Computed values

Within RPBE//r²SCAN+rVV10, pentakis(dimethylamido)tantalum adsorbed on clean Cu(111) (surface cell area 0.88 nm²) (remark: not checked against measurements; crowded by its periodic images) is found to have a non-dissociative adsorption energy (negative if bound) of 0.72 eV.
Within optB88-vdW//rev-vdW-DF2, the reaction Ni(dmap)* → Ni(CH3N(CH3)CH2C(CH3)O)* + H* on Ni(111) (dmap: 1-dimethylamino-2-propoxide) (remark: this method puts whole depositions too far uphill) is found to have an energy of reaction with all species adsorbed separately of 0.17 eV.
Within r²SCAN+rVV10, a top Hf atom (originally bonded to 6 F) carrying 3 SCH3 (the surface has 3 F fewer) on HfF4(100) (1.52 nm² cell) (remark: a state may be metastable) is found to have a net Bader charge on the Hf atom of 2.57 e, a sum of the Bader charges of the ligands of -1.47 e, an outward displacement of the Hf atom of 0.18 angstrom, a d_min(Hf–surface) of 2.06 angstrom and a number of bonds still linking the Hf atom to the surface of 4.
a single gas-phase pair of neutral Cr and Y atoms (lowest of the calculated electronic states) was studied in scalar-relativistic r²SCAN, where its highest occupied molecular orbital (HOMO) energy at r = 2 Å equals -3.47 eV and its highest occupied molecular orbital (HOMO) energy at r = 2.2 Å equals -3.12 eV.